Calculated properties

Q: What does r²SCAN with HSE06's shift give for amorphous Zr62Al16Ta14Y8 oxide (remark: a learned potential made the glass)?
A: The calculated E_g (Tauc) is 5.117 eV and the n(633 nm) is 2.101.

Task: estimate the r²SCAN with HSE06's shift result for a-Ta0.51Si0.26Ti0.23O2.255 (remark: a learned potential made the glass).
Answer: calculated E_g (Tauc) 4.419 eV and n(633 nm) 1.996

Q: What does r²SCAN with HSE06's shift give for amorphous P9Te65Se26 (remark: a learned potential made the glass; this method failed a lab check: Tauc gap, between like materials)?
A: The calculated E_g (Tauc) is 0.589 eV.

Q: What does r²SCAN with HSE06's shift give for amorphous Ge93Zn7 oxide (remark: a learned potential made the glass)?
A: The calculated E_g (Tauc) is 4.805 eV and the n(633 nm) is 1.639.

Task: estimate the r²SCAN with HSE06's shift result for a-Ti0.7Si0.3O2 (remark: a learned potential made the glass).
Answer: calculated E_g (Tauc) 4.283 eV and n(633 nm) 2.059

Q: What does r²SCAN with HSE06's shift give for a-SrBSiOxNy (Sr:B:Si = 36:35:29, O:N = 95:5) (remark: a learned potential made the glass)?
A: The calculated E_g (Tauc) is 5.933 eV and the n(633 nm) is 1.628.

Task: estimate the r²SCAN with HSE06's shift result for amorphous (Al2O3)0.786(ZrO2)0.214 (remark: a learned potential made the glass).
Answer: calculated E_g (Tauc) 5.611 eV and n(633 nm) 1.761

Q: What does r²SCAN with HSE06's shift give for a-Zr0.86Ba0.14O1.86 (remark: a learned potential made the glass)?
A: The calculated E_g (Tauc) is 5.095 eV and the n(633 nm) is 2.103.